According to transition-state theory on PBEsol with r2SCAN+rVV10's prefactor, a single molybdenum adatom on Cu(111) whose surface layer is a quarter Au (remark: not checked against measurements; the added element's arrangement is assumed; the prefactor is assumed, and may be tenfold off) has a k$_{ex}$ per path, adatom ↔ surface atom (T = 25 °C) of 0.0020 s⁻¹, a k$_{ex}$ per path, adatom ↔ surface atom (T = 100 °C) of 2.0 s⁻¹, a k$_{ex}$ per path, adatom ↔ surface atom (T = 250 °C) of 5400 s⁻¹ and a k$_{ex}$ per path, adatom ↔ surface atom (T = 400 °C) of 420000 s⁻¹.

At the ωB97X-D3(BJ) level, gaseous Ru(CO)4(CNMe) (name: tetracarbonyl(methyl isocyanide)ruthenium) shows a ZPE of 2.216 eV.

At the r2SCAN-D4/SMD//B3LYP-D4 with no outer waters level, the aqueous equilibrium [TeO(OH)5]⁻ + H2O2 ⇌ [TeO(HO2)(OH)4]⁻ + H2O (ligand, in any protonation state: peroxide) (remark: not checked against measurements, and ωB97M-V/SMD's mean absolute error on binding constants is 8.1 log units) shows a base-10 logarithm of the equilibrium constant at 25 °C of 1.1.

According to RPBE//r2SCAN+rVV10, the etch step *MoF4 + *F → MoF5(g) (the Mo is an adatom, and takes F from the terrace) on Mo(110) with 8.0 F/nm² on the terrace (1.12 nm² cell) (remark: not checked against measurements; a higher saddle may lie on the way; the open-shell product is less sure) has an overall barrier including desorption (largest rise from any state to a later one) of 1.80 eV.

According to HSE06 on r2SCAN geometries, an H atom (of a hydroxyl; nearest O at 0.972 and 2.11 Å; its O has Zn at 2.12 Å (which has 5 O), Zn at 2.14 Å (4 O), In at 2.25 Å (5 O)) at an O vacancy holding two H (charge +2; as one H on metal and a hydroxyl; the missing O was bonded to 1 In and 3 Zn; nearest metals Zn at 2.0 Å, Zn at 2.3 Å, Zn at 2.4 Å, In at 2.4 Å and Zn at 3.2 Å) in a-InZnO (In:Zn = 1:3) (remark: such values missed their lab check, which had only other elements; a learned potential made the glass) has a ²H QCC (C_Q) of 0.277 MHz and an EFG asymmetry parameter η of 0.04.

At the CCSD(T)//PBE0-D3(BJ) level, the gas-phase reaction SiH2I2 → SiHI + HI shows a reaction enthalpy at 298 K of 249.5 kJ/mol.

At the PBE0-D3(BJ) level, the gas-phase reaction Cu(mmp)2 → Cu(mmp) + mmp (mmp: 1-methoxy-2-methyl-2-propoxo) (remark: not checked against measurements) shows a ΔH$_{diss}$(298 K) of the bond of 322.6 kJ/mol and a reaction entropy at a temperature of 298 K and a pressure of 1 bar of 223 J/(mol K).

At the r2SCAN+rVV10 level, the etch step (*Ge)(*Si)SiCl2 + HCl(g) → (*Ge)SiCl3 + *SiH (HCl breaking the Si-Si back bond; once the site has reacted with 1 Cl2; Ge in place of one of the site's Si neighbours) on Si(100)-(2×1), with one Cl on each dimer atom (1.18 nm² cell) (remark: not checked against measurements; includes the strain of a crowded layer) shows an adsorption energy E$_{ads}$ before reaction (negative = exothermic) of -0.17 eV and an energy of reaction (infinitely separated reactants to product) of -0.23 eV.

At the r2SCAN + T-matrix and Boltzmann transport level, Ge on Ga's site in wurtzite GaN (P63mc) (charge +1, no free-carrier scattering, 1e20 defects/cm³, averaged over directions) (remark: this method missed its lab check on dopants that give free carriers; the defect's scattering is probably a little low) shows a k$_L$ (T = 200 K) of 350 W m⁻¹ K⁻¹, a k$_L$ (T = 400 K) of 153 W m⁻¹ K⁻¹ and a k$_L$ (T = 600 K) of 98.5 W m⁻¹ K⁻¹.

At the rev-vdW-DF2 level, the reaction cyclo[CH(SiCl3)CHCHCHCH]* → cyclo[CH(SiCl2)CHCHCHCH]* + Cl* on Ni/Si-terminated NiSi(010) (axes b < a < c) shows a d(Cl–Si) at the transition state for the bond being cleaved of 2.84 angstrom, a magnitude of the imaginary vibrational wavenumber at the saddle point, slab kept rigid of 114 cm^-1, a q$_{Bader}$(ads) at the TS of -1.75 e and an E$_{ZPE}$(TS) − E$_{ZPE}$(IS) of -0.04 eV.

At the HSE06 hybrid DFT level, $\mathrm{O_{F}}$ in fluorite CaF$_2$ (in its lowest form at each charge) (remark: the supercell may bias an open shell's anisotropy; not checked against measurements) shows a lowest principal elastic dipole moment at charge 0 (positive sign: defect expands the lattice) of -1.6 eV, an intermediate eigenvalue of the elastic dipole tensor in charge state 0 (positive for lattice expansion) of 2.6 eV and a largest eigenvalue of the defect force-dipole tensor at charge 0 (positive when the defect expands the lattice) of 2.6 eV.

According to HSE06 + Boltzmann transport with a constant mean free path, cubic PtAg$_3$ (Pm$\bar{3}$m) (r2SCAN structure) (remark: the same calculation in r2SCAN missed its lab check) has an initial slope dρ_H/dB of the ordinary Hall resistivity at 295 K (negative if electron-like) of -0.470 ×10⁻¹⁰ m³/C.